First-principles data

Compound; Case; Theory; Remark; Result
bare Ru(0001); "reaction C4H10N* → C4H9N + H* at a full inhibitor layer of butylamine (bound by BuNH2 → C4H10N* + ½ H2; 2.5 per nm²), 1.57 nm² cell"; RPBE//r2SCAN+rVV10; r2SCAN+rVV10 missed its lab check on layers' densities and losses; "E_a 0.84 eV; E_rxn, adsorbed final state 0.06 eV; reaction energy to the separated products -0.01 eV; energy cost of desorbing the volatile by-product -0.07 eV"
amorphous HfO2 surface with 6.7 F atoms per nm²; "reaction [C4H9S]* + MoO2Cl2 → Cl* + [C4H9S]MoO2Cl at a full inhibitor layer of butanethiol (bound by BuSH + F* → C4H9S* + HF; 4.2 per nm²), less one molecule per cell,, 10 Pa gas pressure, 1.19 nm² cell"; transition-state theory on optB88-vdW//r2SCAN+rVV10; "not checked against measurements; from a constrained structure, not a true saddle; one patch of a glass that a learned potential made; other bonds change too; the slab has a lower form; the true top may be higher; with estimated vibrations"; log10 k_r (reverse reaction, k_r in s⁻¹) at 400 °C 9.4
bare TiN(100); "reaction [C4H9S]* + TiBr4 → Br* + [C4H9S]TiBr3 at a full inhibitor layer of butanethiol (bound by BuSH → C4H9S* + ½ H2; 5.6 per nm²), 1.78 nm² cell, gas at 10 Pa"; transition-state theory on r2SCAN+rVV10; "not checked against measurements; a higher saddle may lie on the way; from a constrained structure, not a true saddle; the reference layer relaxed to a lower form; the top may be a constrained point on the way into the layer; with estimated vibrations"; "Arrhenius activation energy for reaction from the adsorbed state (400 °C) 2.72 eV; log10 of the first-order pre-exponential factor for reaction of the adsorbed species in s⁻¹ at 400 °C 12.0; log10 of the forward rate constant from the adsorbed state (s⁻¹) at 400 °C -8.3; log10 of the reaction probability at 400 °C -23.1"
wurtzite CoO(0001) with 5.7 bridging OH per nm² (a model of cobalt's native oxide); "HfCl4 adsorbed on a full inhibitor layer of butylphosphonic acid (bound by BuPO3H2 → PC4H10O3* + H*; 2.8 per nm²), 1.40 nm² cell"; r2SCAN+rVV10; "not checked against measurements; it binds more strongly between the inhibitors"; ΔE_ads for the molecularly adsorbed state (negative = stable) -1.48 eV
a-Al2O3 (7.2 OH/nm²); "reaction [C6H6N]* + InMe3 → Me* + [C6H6N]InMe2 (InMe3 = trimethylindium) at a full inhibitor layer of aniline (bound by aniline + OH* → C6H6N* + H2O; 4.5 per nm²), 1.11 nm² surface unit cell"; HSE06-D3(BJ)//r2SCAN+rVV10; "not checked against measurements; one patch of a glass that a learned potential made; the slab has a lower form"; "apparent activation energy relative to the separated reactants 1.64 eV; surface reaction barrier starting from the adsorbed state 2.18 eV; energy of the adsorbed products relative to the separated reactants 1.49 eV; overall reaction energy, separated reactants to separated products 2.13 eV"
clean (0001) surface of cobalt; reaction Ru(chd)(CO)3 → Ru(CO)3* + chd* (Ru(chd)(CO)3 = tricarbonyl(1,3-cyclohexadiene)ruthenium), 0.84 nm² surface unit cell; rev-vdW-DF2//r2SCAN+rVV10; "r2SCAN+rVV10 missed its lab check on barriers; from a constrained structure, not a true saddle"; "surface reaction barrier starting from the adsorbed state 0.99 eV; apparent activation energy relative to the separated reactants -1.60 eV"
dried a-SiO2 with strained, exposed Si sites and 1.4 free OH/nm²; "reaction C6H6N* + H2 → aniline + H* at a full inhibitor layer of aniline (bound by aniline → C6H6N* + H*; 1.4 per nm²), 1.45 nm² surface unit cell"; HSE06-D3(BJ)//r2SCAN+rVV10; "r2SCAN+rVV10 missed its lab check on layers' densities and losses; a higher saddle may lie on the way; a lower path may exist; one patch of a glass that a learned potential made; the slab has a lower form"; "surface reaction barrier starting from the adsorbed state 2.31 eV; apparent activation energy relative to the separated reactants 2.23 eV"
unpassivated, adsorbate-free p(2x2) Ge(100) with asymmetric surface dimers; reaction Si3H8 → Si2H5* + SiH3*, 10 Pa gas pressure, 1.28 nm² cell; transition-state theory on r2SCAN+rVV10; "this method missed its lab check on sticking probabilities; a lower path may exist; with estimated vibrations"; "common logarithm of the net per-site reaction rate in s⁻¹ at 150 °C, competition from other reactions ignored -2.1; common logarithm of the net per-site reaction rate in s⁻¹ at 250 °C, competition from other reactions ignored -1.9; common logarithm of the net per-site reaction rate in s⁻¹ at 350 °C, competition from other reactions ignored -1.7; common logarithm of the net per-site reaction rate in s⁻¹ at 450 °C, competition from other reactions ignored -1.6"
bare Mo(110); "reaction Hf(MeCp)2Me2 → HfC12H13* + H* + CH3* + CH3* (in which further bonds part too; Hf(MeCp)2Me2 = dimethylbis(methylcyclopentadienyl)hafnium), 1.12 nm² cell"; rev-vdW-DF2//r2SCAN+rVV10; "not checked against measurements; other bonds change too"; energy of the adsorbed products relative to the separated reactants -3.68 eV
disordered RuO2 layer on Ru(0001), with 3.8 OH per nm² (a model of ruthenium's native oxide); "reaction [C4H9S]* + MoCl5 → Cl* + [C4H9S]MoCl4 at a full inhibitor layer of butanethiol (bound by BuSH + OH* → C4H9S* + H2O; 3.8 per nm²), 1.57 nm² cell"; r2SCAN+rVV10; "not checked against measurements; an unconfirmed saddle; one patch of a glass that a learned potential made"; apparent activation energy relative to the separated reactants -0.90 eV
bare Rh(111); "reaction C5H14NSi* → CH2* + C4H12NSi* at a full inhibitor layer of (dimethylamino)trimethylsilane (bound by SiMe3(NMe2) → SiC5H14N* + ½ H2; 2.0 per nm²), 0.99 nm² cell"; rev-vdW-DF2//r2SCAN+rVV10; "r2SCAN+rVV10 missed its lab check on layers' densities and losses; its electronic state is in doubt; r2SCAN+rVV10's magnetism here may be an artefact"; E_a 0.22 eV
W(110) + (2×1)-O(3-fold hollow) at θ = 1/2; "reaction Ru(EtCp)2 → C14H17Ru* + H* (by C-H scission, with the H going to the surface's O; Ru(EtCp)2 = bis(ethylcyclopentadienyl)ruthenium), 10 Pa gas pressure, 1.13 nm² cell"; transition-state theory on rev-vdW-DF2//r2SCAN+rVV10; "this method missed its lab check on sticking probabilities; with estimated vibrations"; log10 of the forward rate constant from the adsorbed state (s⁻¹) at 250 °C 9.3
hydroxylated monoclinic ZrO2(-111), with 4.5 bridging OH per nm², carrying the product of O-H* + Ru(PhEt)(Et-chd) → O-Ru(PhEt)(Et-chd·H)*; reaction Ru(PhEt)(Et-chd·H)* + H2 → RuH(PhEt)(Et-chd·H)* + H* (with that H on an atom that held the fragment), 1.33 nm² surface unit cell; ωB97M-V//r2SCAN+rVV10; "not checked against measurements; a higher saddle may lie on the way; a lower path may exist; an unconfirmed saddle; the reference surface relaxed to a lower form; the surface rearranged as it relaxed"; apparent activation energy relative to the separated reactants 1.08 eV
β-Si3N4(0001) with 6.0 OH and 6.0 NH per nm², carrying the product of O-H* + Mo(PhEt)2 → O-Mo(PhEt)(PhEt·H)*; reaction Mo(PhEt)(PhEt·H)* + H2 → MoH(PhEt)(PhEt·H)* + H* (with that H on an atom that held the fragment), 10 Pa gas pressure, 1.50 nm² cell; transition-state theory on HSE06-D3(BJ)//r2SCAN+rVV10; "not checked against measurements; a lower path may exist; a product has no bond to the surface, and might desorb; other bonds change too; the reference surface relaxed to a lower form; the slab has a lower form; the surface rearranged as it relaxed"; log10 k_r (reverse reaction, k_r in s⁻¹) at 250 °C -1.0
clean (111) surface of copper; "reaction HfCl4 → HfCl3* + Cl* at a full inhibitor layer of acetic acid (bound by AcOH → C2H3O2* + ½ H2; 6.7 per nm²), 10 Pa gas pressure, 1.48 nm² cell"; transition-state theory on r2SCAN+rVV10; "not checked against measurements; from a constrained structure, not a true saddle; the inhibitors move aside, over an unknown barrier; the top may be a constrained point on the way into the layer; with estimated vibrations"; log10 k_r (reverse reaction, k_r in s⁻¹) at 250 °C -2.6
hexagonal La2O3(0001) surface with a hydroxyl density of 10.0 OH/nm²; "reaction O-H* + Ru(EtCp)2 → O-Ru(EtCp)* + EtCpH (Ru(EtCp)2 = bis(ethylcyclopentadienyl)ruthenium) at a full inhibitor layer of butanethiol (bound by BuSH + OH* → C4H9S* + H2O; 5.8 per nm²), 10 Pa gas pressure, 1.20 nm² cell"; transition-state theory on optB88-vdW//r2SCAN+rVV10; "not checked against measurements; crowded by its periodic images; from a constrained structure, not a true saddle; the final products' energy is unknown; the slab has a lower form; the surface has many forms, and lower ones may exist; with estimated vibrations"; "common logarithm of the net per-site reaction rate in s⁻¹ at 150 °C, competition from other reactions ignored -143.6; common logarithm of the net per-site reaction rate in s⁻¹ at 250 °C, competition from other reactions ignored -116.5; common logarithm of the net per-site reaction rate in s⁻¹ at 350 °C, competition from other reactions ignored -98.0"
H/Si0.5Ge0.5(100)-(2×1) (two H per dimer, one on each atom); reaction Ge-H* + RuCp2 → Ge-Ru(C5H5)* + CpH (RuCp2 = bis(cyclopentadienyl)ruthenium), 1.22 nm² surface unit cell; HSE06-D3(BJ)//r2SCAN+rVV10; "r2SCAN+rVV10 missed its lab check on barriers; one random arrangement of the alloy"; "surface reaction barrier starting from the adsorbed state 2.01 eV; apparent activation energy relative to the separated reactants 1.30 eV"
clean CoSi2(111) whose top three atomic planes are Si, Co and Si, in that order; "reaction [C4H9S]* + Hf(NMe2)4 → NMe2* + [C4H9S]Hf(NMe2)3 (Hf(NMe2)4 = tetrakis(dimethylamido)hafnium) at a full inhibitor layer of butanethiol (bound by BuSH → C4H9S* + H*; 3.6 per nm²), less one molecule per cell,, 1.10 nm² surface unit cell"; optB88-vdW//r2SCAN+rVV10; not checked against measurements; "apparent activation energy relative to the separated reactants 0.31 eV; surface reaction barrier starting from the adsorbed state 1.70 eV; energy of the adsorbed products relative to the separated reactants 0.27 eV; overall reaction energy, separated reactants to separated products 0.47 eV"
native oxide of tungsten, modeled as amorphous WO3 with 4.1 OH per nm²; reaction Mo(cht)(CO)3 → Mo(cht)(CO)2* + CO (Mo(cht)(CO)3 = tricarbonyl(cycloheptatriene)molybdenum), 1.46 nm² surface unit cell; HSE06-D3(BJ)//r2SCAN+rVV10; "not checked against measurements; one patch of a glass that a learned potential made; the path was followed in a higher electronic state"; energy of the adsorbed products relative to the separated reactants 0.47 eV
hydroxylated rutile SnO2(110), with 4.7 terminal OH and 4.7 bridging OH per nm²; "bis(ethylcyclopentadienyl)ruthenium adsorbed on a full inhibitor layer of (dimethylamino)trimethylsilane (bound by SiMe3(NMe2) + H* → SiC3H9* + C2H7N; 2.3 per nm²), 10 Pa gas pressure, 1.29 nm² cell"; transition-state theory on optB88-vdW//r2SCAN+rVV10; "not checked against measurements; sensitive to the slab's thickness; with estimated vibrations"; log10(equilibrium coverage) of the molecularly adsorbed species at 250 °C, as a fraction of sites and with reactions neglected -8.6